Simulation summary

Q: What does rev-vdW-DF2 with HSE06 band edges give for manganese replacing tungsten (Mn_{W}) in 2H-Se2W (each chemical potential set to the energy per atom of the pure element) (remark: not checked against measurements)?
A: The formation energy with Fermi level in mid gap is 1.08 eV and the most stable charge with Fermi level in mid gap is 0.00 e.

Task: estimate the HSE result for sulfur replacing nitrogen (S_{N}) in Al7InN8 (Cm) (ordered alloy, Wyckoff position 2a, coordinated by 4 Al at an average distance of 1.94 Å, chemical potentials referenced to the elemental phases) (remark: not checked against measurements).
Answer: formation energy with Fermi level in mid gap 0.65 eV, most stable charge with Fermi level in mid gap 1 e and formation energy with Fermi level at valence band top (charge +1) -1.62 eV

Q: What does r²SCAN+rVV10 with HSE06 band edges give for Co on Cd's site in wurtzite CdSe (P63mc) (with the pure elements as reservoirs) (remark: not checked against measurements)?
A: The formation energy with Fermi level in mid gap is 1.06 eV and the most stable charge with Fermi level in mid gap is 0.00 e.

Q: What does r²SCAN with HSE06 band edges give for interstitial B in diamond-cubic Ge (Fd-3m) (with the pure elements as reservoirs) (remark: an unsure finite-size correction; a lower state may be missing; the guest may have taken a host atom's site; not checked against measurements)?
A: The formation energy with Fermi level in mid gap is 4.19 eV and the most stable charge with Fermi level in mid gap is 1 e.

Task: estimate the rev-vdW-DF2 with HSE06 band edges result for potassium replacing germanium (K_{Ge}) in rhombohedral GeTe (each chemical potential set to the energy per atom of the pure element) (remark: not checked against measurements).
Answer: formation energy with Fermi level in mid gap -1.25 eV and most stable charge with Fermi level in mid gap -1 e

Task: estimate the rev-vdW-DF2 with HSE06 band edges result for the oxygen interstitial (O_{i}) in BN (F-43m) (each chemical potential set to the energy per atom of the pure element) (remark: a lower state may be missing; not checked against measurements).
Answer: formation energy with Fermi level in mid gap 6.35 eV and most stable charge with Fermi level in mid gap 0.00 e

Task: estimate the HSE result for the ruthenium interstitial (Ru_{i}) in InN (each chemical potential set to the energy per atom of the pure element) (remark: an unsure finite-size correction; a lower state may be missing; a hybrid suits this metal reservoir poorly; not checked against measurements).
Answer: formation energy with Fermi level in mid gap 2.71 eV, most stable charge with Fermi level in mid gap 3 e, formation energy with Fermi level at valence band top (charge +3) 1.69 eV and formation energy with Fermi level at valence band top (charge +2) 2.05 eV

Q: What does r²SCAN+rVV10 with HSE06 band edges give for Li on Cd's site in wurtzite CdS (P63mc) (with the pure elements as reservoirs) (remark: not checked against measurements)?
A: The formation energy with Fermi level in mid gap is -0.24 eV and the most stable charge with Fermi level in mid gap is -1 e.

Task: estimate the rev-vdW-DF2 with HSE06 band edges result for Sb on C's site in C (Fd-3m) (with the pure elements as reservoirs) (remark: not converged with the cell's size; not checked against measurements).
Answer: formation energy with Fermi level in mid gap 14.98 eV and most stable charge with Fermi level in mid gap 1 e

Q: What does r²SCAN with HSE06 band edges give for ruthenium replacing niobium (Ru_{Nb}) in B-Nb2O5 (each chemical potential set to the energy per atom of the pure element) (remark: not checked against measurements)?
A: The formation energy with Fermi level in mid gap is 7.00 eV and the most stable charge with Fermi level in mid gap is 0.00 e.

Task: estimate the rev-vdW-DF2 with HSE06 band edges result for Fe on Al's site in ScAl7N8 (Cm) (an ordered alloy, on the 2a site with 4 N neighbours at a mean 1.91 Å, with the pure elements as reservoirs) (remark: not checked against measurements).
Answer: formation energy with Fermi level in mid gap 3.73 eV and most stable charge with Fermi level in mid gap 0.00 e

Task: estimate the r²SCAN with HSE06 band edges result for antimony replacing yttrium (Sb_{Y}) in cubic O3Y2 (site 8a, first shell 6 × O at 2.28 Å on average, μi = μi(elemental)) (remark: not checked against measurements).
Answer: formation energy with Fermi level in mid gap 6.49 eV and most stable charge with Fermi level in mid gap 2 e

Task: estimate the HSE result for barium replacing gallium (Ba_{Ga}) in AsGa (each chemical potential set to the energy per atom of the pure element) (remark: not checked against measurements).
Answer: formation energy with Fermi level in mid gap 1.89 eV, most stable charge with Fermi level in mid gap -1 e, formation energy with Fermi level at valence band top (charge 0) 1.96 eV and formation energy with Fermi level at valence band top (charge -1) 2.57 eV

Q: What does rev-vdW-DF2 with HSE06 band edges give for the carbon interstitial (C_{i}) in bixbyite O3Sc2 (each chemical potential set to the energy per atom of the pure element) (remark: a lower state may be missing; not checked against measurements)?
A: The formation energy with Fermi level in mid gap is 4.83 eV and the most stable charge with Fermi level in mid gap is 2 e.

Q: What does HSE give for barium replacing copper (Ba_{Cu}) in cuprite Cu2O (each chemical potential set to the energy per atom of the pure element) (remark: not checked against measurements)?
A: The formation energy with Fermi level in mid gap is -1.67 eV, the most stable charge with Fermi level in mid gap is 1 e and the formation energy with Fermi level at valence band top (charge +1) is -2.68 eV.

Q: What does r²SCAN with HSE06 band edges give for zinc replacing silicon (Zn_{Si}) in zincblende GeSi (each chemical potential set to the energy per atom of the pure element) (remark: not checked against measurements)?
A: The formation energy with Fermi level in mid gap is 1.21 eV and the most stable charge with Fermi level in mid gap is -2 e.